With r2SCAN+rVV10, we obtain for BiOCl (P4/ncc, no. 130) a magnetic moment of 0.00 μ_B/atom.
Calculations on LiMn$_2$RuO$_6$ (R3, no. 146) with r2SCAN yield a magnetic moment of 0.10 μ_B/atom.
With r2SCAN+rVV10, we obtain for Ag$_3$CuF$_6$ (R$\bar{3}$, no. 148) a magnetic moment of 0.00 μ_B/atom.
Calculations on CsPbZrF$_7$ (Cmcm, no. 63) with r2SCAN yield a magnetic moment of 0.00 μ_B/atom.